Formula	Space group	Method	Result
Ba3LaNp2O9	Cm	r2SCAN	nearest-neighbour Np–O distance 2.03 Å; nearest-neighbour La–O distance 2.34 Å; nearest-neighbour Ba–O distance 2.73 Å
cubic LaCrO3	-	r²SCAN+U	DOS effective mass md* of the conduction band 0.99 mₑ; Nc at 300 K 2.5e+19 per cm³; energy separation to the next conduction band of the same spin 0.00 eV; hole eff. mass 3.2 mₑ; mh* (DOS) 14 mₑ; effective DOS Nv (T = 300 K) 1.3e+21 per cm³
Ra2CaPoO6	Fm-3m	HSE06	computed lowest direct bandgap 3.12 eV; computed fundamental gap including spin–orbit effects 3.16 eV; computed minimum vertical band gap in the presence of SOC 3.16 eV
Ta2BAs	P63/mmc	r2SCAN	average volume of tantalum atoms by Bader partitioning 13.1 Å^3; average volume of boron atoms by Bader partitioning 12.6 Å^3; average volume of arsenic atoms by Bader partitioning 20.0 Å^3
Lu15YO24	C2	r2SCAN	DOS effective mass md* of the conduction band 0.45 mₑ; Nc at 300 K 7.6e+18 per cm³; gap to the next-higher conduction band 0.89 eV; hole eff. mass 3.9 mₑ; mh* (DOS) 4.7 mₑ; effective DOS Nv (T = 300 K) 2.5e+20 per cm³
RhPd6Pt	P4/mmm	r2SCAN	CIELAB lightness L* 88; CIELAB a* 1; CIE 1976 b* coordinate 3; CIELAB chroma 3
Na2InPuI6	R3	r²SCAN+U	cell volume per atom 42 Å³ per atom
SrPd6Si6	Ibam	r2SCAN	CIELAB lightness L* 77; CIELAB a* 0.00; CIE 1976 b* coordinate 2; CIELAB chroma 2
C30H38N4O6S2	P-1	HSE06	computed band-gap energy 4.2 eV
Cs3AcV2O8	P-3m1	r2SCAN	E_hull 0.0 meV per atom; cohesion energy 5.46 eV per atom; crystal density 4.87 g/cc; formation enthalpy with spin-orbit coupling -2.771 eV per atom
Nb2Mn3Co	P63/mmc	r²SCAN + spin-orbit coupling	orbital moment of Nb for c-axis magnetisation -0.005 μ_B; orbital moment of Co for c-axis magnetisation 0.069 μ_B; Nb orbital magnetic moment (spin quantization axis along [120]) -0.005 μ_B; Co orbital magnetic moment (spin quantization axis along [120]) 0.056 μ_B
Pb4EuSb3O13	Cm	r2SCAN	formation energy per atom -1.7 eV per atom
K3ZnNi2F9	P4/mmm	r²SCAN+U	E_hull 1 meV per atom; crystal density 4.00 g/cc
CaSc4Au5	P4/mmm	r2SCAN	Im ε_inter at ħω = 0.5 eV 114; Im ε_inter at ħω = 0.75 eV 30; Im ε_inter at ħω = 1 eV 12; Im ε_inter at ħω = 1.25 eV 7.1; Im ε_inter at ħω = 1.5 eV 6.3; Im ε_inter at ħω = 2 eV 5.9
Ba2ThPoO6	R-3	r2SCAN	computed minimum vertical band gap in the presence of SOC 2.36 eV
TbCoGa5	P4/mmm	r2SCAN	resistivity–mean free path product along the worst axis 28.2 ×10⁻¹⁶ Ω m²
PdSc2NpO8	Cmmm	r2SCAN	conduction-band effective mass along c 0.88 mₑ; conduction-band effective mass along a 1.7 mₑ; electron effective mass along [010] 2.1 mₑ
LiCaGdS3	C2/m	r2SCAN	CBM effective mass 0.45 mₑ
AgTcBr5	C2/c	HSE06	computed band-gap energy 1.5 eV
MgPdSn	Pnma	r2SCAN	palladium 4d occupation number per atom 9.4; palladium 4d band centre (filled states only, Fermi level at zero) -3.61 eV; tin 5s occupation number per atom 1.6; tin 5s band centre (filled states only, Fermi level at zero) -7.79 eV; tin 5p occupation number per atom 3.3; tin 5p band centre (filled states only, Fermi level at zero) -3.13 eV
SrIn4Ga3	P4/mmm	r2SCAN	PDOS(EF) of strontium 4d orbitals per eV per atom of Sr 0.19; PDOS(EF) of indium 5s orbitals per eV per atom of In 0.087; PDOS(EF) of indium 5p orbitals per eV per atom of In 0.21; PDOS(EF) of gallium 4s orbitals per eV per atom of Ga 0.053; PDOS(EF) of gallium 4p orbitals per eV per atom of Ga 0.23
YOsB2	Pnma	r2SCAN	Im ε_inter at ħω = 0.5 eV 60; Im ε_inter at ħω = 0.75 eV 26; Im ε_inter at ħω = 1 eV 16; Im ε_inter at ħω = 1.25 eV 16; Im ε_inter at ħω = 1.5 eV 21; Im ε_inter at ħω = 2 eV 19
FeCoGa2	I4/mmm	r2SCAN	reflectivity for light of wavelength 450 nm 47 %; reflectivity for light of wavelength 550 nm 48 %; reflectivity for light of wavelength 633 nm 54 %; reflectivity for light of wavelength 650 nm 54 %
Mn3I7Br	P3m1	r²SCAN+U+rVV10	average volume of manganese atoms by Bader partitioning 12.7 Å^3; average volume of iodine atoms by Bader partitioning 42.1 Å^3; average volume of bromine atoms by Bader partitioning 34.0 Å^3